Within r²SCAN, Y2NiIr4Ga3 (space group P-4m2) is found to have a mean Bader charge (Y) of 1.86 e, a mean Bader charge (Ni) of 0.02 e, a mean Bader charge (Ir) of -1.25 e and a mean Bader charge (Ga) of 0.42 e.
Within r²SCAN, Pd2Ag5 (space group C2/m) is found to have a mean Bader charge (Pd) of -0.20 e and a mean Bader charge (Ag) of 0.08 e.
Within r²SCAN, ThV2O7·2H2O (space group P-1, triclinic) is found to have a mean Bader charge (Th) of 2.94 e, a mean Bader charge (V) of 2.28 e, a mean Bader charge (O) of -1.12 e and a mean Bader charge (H) of 0.64 e.
Sc5Sb2 (space group Cmcm) was studied in r²SCAN, where its mean Bader charge (Sc) equals 0.91 e and its mean Bader charge (Sb) equals -2.16 e.
Sc6P5 (space group C2/m, monoclinic) was studied in r²SCAN, where its mean Bader charge (Sc) equals 1.56 e and its mean Bader charge (P) equals -1.86 e.
La3Mg (space group Pm-3m, cubic) was studied in r²SCAN, where its mean Bader charge (La) equals 0.18 e and its mean Bader charge (Mg) equals -0.55 e.
α-Bi was studied in r2SCAN+rVV10, where its mean Bader charge (Bi) equals 0.00 e.
Within r²SCAN, Sc6Co2Si (space group Immm, orthorhombic) is found to have a mean Bader charge (Sc) of 1.23 e, a mean Bader charge (Co) of -2.27 e and a mean Bader charge (Si) of -2.43 e.
Within r²SCAN, Sc6Si2BiSe3 (space group C2/m, monoclinic) is found to have a mean Bader charge (Sc) of 1.61 e, a mean Bader charge (Si) of -1.94 e, a mean Bader charge (Bi) of -1.47 e and a mean Bader charge (Se) of -1.43 e.
Ni5HfO4(BO3)2 (space group Pnma, orthorhombic) was studied in r2SCAN+U, where its mean Bader charge (Ni) equals 1.34 e, its mean Bader charge (Hf) equals 2.71 e, its mean Bader charge (B) equals 2.41 e and its mean Bader charge (O) equals -1.42 e.
Ba2AlTe4 (space group P2_1/m, monoclinic) was studied in r2SCAN+rVV10, where its mean Bader charge (Ba) equals 1.42 e, its mean Bader charge (Al) equals 1.96 e and its mean Bader charge (Te) equals -1.20 e.
SrLaMnSnO6 (space group P1, triclinic) was studied in r2SCAN+U, where its mean Bader charge (Sr) equals 1.62 e, its mean Bader charge (La) equals 2.16 e, its mean Bader charge (Mn) equals 1.84 e, its mean Bader charge (Sn) equals 2.53 e and its mean Bader charge (O) equals -1.36 e.
La3Pd2Ge7 (space group P2/m) was studied in r²SCAN, where its mean Bader charge (La) equals 1.51 e, its mean Bader charge (Pd) equals -0.80 e and its mean Bader charge (Ge) equals -0.42 e.
CaZr4N5 (space group Immm) was studied in r²SCAN, where its mean Bader charge (Ca) equals 1.37 e, its mean Bader charge (Zr) equals 2.07 e and its mean Bader charge (N) equals -1.93 e.
ZrMnGa (space group Imma, orthorhombic) was studied in r²SCAN, where its mean Bader charge (Zr) equals 1.14 e, its mean Bader charge (Mn) equals -0.26 e and its mean Bader charge (Ga) equals -0.87 e.
Within r²SCAN, CaFeIn5 (space group P4/mmm) is found to have a mean Bader charge (Ca) of 1.28 e, a mean Bader charge (Fe) of -0.09 e and a mean Bader charge (In) of -0.24 e.
Within r²SCAN, NaLiTlSb (space group F-43m, cubic) is found to have a mean Bader charge (Na) of 0.80 e, a mean Bader charge (Li) of 0.88 e, a mean Bader charge (Tl) of -0.14 e and a mean Bader charge (Sb) of -1.55 e.
Ta6Mn7 (space group R-3m, rhombohedral) was studied in r²SCAN, where its mean Bader charge (Ta) equals 0.43 e and its mean Bader charge (Mn) equals -0.37 e.
La2Sc2Ge2C (space group I4/mmm, tetragonal) was studied in r²SCAN, where its mean Bader charge (La) equals 1.49 e, its mean Bader charge (Sc) equals 1.61 e, its mean Bader charge (Ge) equals -2.03 e and its mean Bader charge (C) equals -2.13 e.
Within r²SCAN, ZnGeF6 (space group P-31c) is found to have a mean Bader charge (Zn) of 1.58 e, a mean Bader charge (Ge) of 2.82 e and a mean Bader charge (F) of -0.73 e.
Within r²SCAN, YBi(BO3)2 (space group R-3, rhombohedral) is found to have a mean Bader charge (Y) of 2.33 e, a mean Bader charge (Bi) of 2.08 e, a mean Bader charge (B) of 2.41 e and a mean Bader charge (O) of -1.54 e.
BaCu2F8 (space group C2, monoclinic) was studied in r²SCAN, where its mean Bader charge (Ba) equals 1.79 e, its mean Bader charge (Cu) equals 1.62 e and its mean Bader charge (F) equals -0.63 e.
Mg2AgAu4Sn (space group R-3m) was studied in r²SCAN, where its mean Bader charge (Mg) equals 1.64 e, its mean Bader charge (Ag) equals 0.08 e, its mean Bader charge (Au) equals -0.98 e and its mean Bader charge (Sn) equals 0.55 e.
MnNi4Ga3 (space group R-3m, rhombohedral) was studied in r²SCAN, where its mean Bader charge (Mn) equals 0.68 e, its mean Bader charge (Ni) equals -0.39 e and its mean Bader charge (Ga) equals 0.29 e.